DFT results

GaSe, Si substituting for Ga in a sheet, under +2% of biaxial strain in its plane, 1 in 18 by GGA-PBEsol → length of lattice vector a 3.827 Å, vertical distance between the top and bottom atoms 4.786 Å, average distance from the dopant site to its 4 nearest neighbors 2.384 Å, relative change in area per atom 0.000 %
Fe2NiC (Cc) by GGA-PBEsol → volume per atom 9.5 Å3/atom
Al3GaTe2SeS, nanosheet by GGA-PBEsol (remark: doubtful) → ionization energy 5.64 eV
antifluorite dimagnesium stannide, (111) slab, 3.9 Å thick layer by GGA-PBEsol → electron affinity (EA) 3.33 eV